crystal  symmetry  case  theory  remark  surface energy [J/m²]
PtSeS  P3m1  (10-13) surface  r2SCAN+rVV10  may be polar  0.77
tetragonal La3Si  P4_2/n, no. 86  (210) facet  GGA-PBEsol  -  0.92
ScP3O9  P-1  (1-11) surface  r²SCAN  -  0.88
wurtz-stannite Cu2MgSiS4  -  (120) facet  r²SCAN  -  0.35
Ti3O5  C2/m  (101) surface  r²SCAN  -  1.04
orthorhombic Mg3Hg2Se5  Imm2, no. 44  (152) facet  r2SCAN+rVV10  -  0.49
rhombohedral Sr3Al2O6  R32, no. 155  (10-10) facet  r²SCAN  -  1.18
tetragonal CaCu7P8N16  I-4, no. 82  (103) facet  r²SCAN  -  0.69
monoclinic HfTe3  P2_1/m, no. 11  (10-3) facet  rev-vdW-DF2  perhaps lowered by a distortion  0.32
Zn35NbO36  Cm  (001) surface  r²SCAN  -  1.02
monoclinic BaSrGdBiO6  P2_1, no. 4  (001) facet  r2SCAN+rVV10  -  1.17
HfNb2C2  Immm  (011) surface  r²SCAN  -  2.61
trigonal CaAlSiH  P3m1, no. 156  (01-13) facet  r²SCAN  may be polar  0.96
tetragonal Rb2AgIn7  P-4m2, no. 115  (100) facet  r²SCAN  perhaps lowered by a distortion  0.46
hexagonal ThHg2  P6_3/mmc, no. 194  (10-13) facet  r²SCAN  -  1.05
pyrochlore Lu2V2O7  Fd-3m, no. 227  (111) facet  r2SCAN+U+rVV10  may be polar  1.27
WFe2  P63/mmc  (10-11) surface  r²SCAN  -  2.90
tetragonal W2Al  I4/mcm, no. 140  (001) facet  r²SCAN  -  2.83
trigonal Ti3VGa2N2  P3m1, no. 156  (10-12) facet  r²SCAN  -  1.99
cubic LaTiO3  -  (221) facet  r2SCAN+rVV10  -  1.59
hexagonal Ti2GaO  P6_3/mmc, no. 194  (10-10) facet  r²SCAN  -  1.37
FeSi-type OsSi  P213  (210) surface  r²SCAN  -  2.52
orthorhombic La3Bi2Te  Immm, no. 71  (105) facet  r²SCAN  -  0.62
monoclinic HfTa11Si24  C2, no. 5  (21-1) facet  r²SCAN  -  2.09